DFT results

| crystal | system | method | remark | result |
|---|---|---|---|---|
| clean TiN(100) slab | surface N atom (bonded to 5 Ti, and to Si of the adsorbate; 0.3 Å above the adsorbate-free surface's top heavy atom) beside intact adsorbed SiMe2Cl2, coverage 0.86 × 10¹⁴ cm⁻² | r2SCAN on r2SCAN+rVV10 geometries | partly dissociated, with a bond stretched by over 18%; at best metastable, as a reacted form is lower | Bader atomic charge q(N) in the electronic ground state -2.08 e; Bader atomic charge q(N) in the core-hole final state, hole charge counted -1.65 e |
| aminated m-HfO₂(001) (3.8 μ-NH₂ nm⁻², 3.8 μ-OH nm⁻²) | surface N atom (bonded to 2 H and Hf, and to F of the adsorbate; 1.1 Å above the adsorbate-free surface's top heavy atom) beside reacted F2 (split into F (on N) and F (on Hf)), coverage 0.95 × 10¹⁴ cm⁻² | r2SCAN on r2SCAN+rVV10 geometries | the surface is metastable, as it has a lower form; other products may be lower; less sure, as electrons probably drifted into a level that the hole pulls down | Bader atomic charge q(N) in the core-hole final state, hole charge counted -0.72 e |
| aluminum nitride (AlN) | interstitial hydrogen atom paired with beryllium at the aluminum position, charge 0, atom: N with 1 H at 1.02 Å and 3 Al at 1.89 Å, 1.0 Å from the defect | r2SCAN | - | ground-state q_Bader(N) -2.01 e; shift in the QTAIM atomic charge of N from its value in the defect-free crystal 0.39 e |
| gallium nitride (GaN) | nitrogen monovacancy paired with calcium at the gallium position, charge state 0 | r2SCAN | the vacancy's electrons may be shared out unevenly | q_Bader(N) averaged over 2 atoms 3.7 Å from the defect center -1.60 e |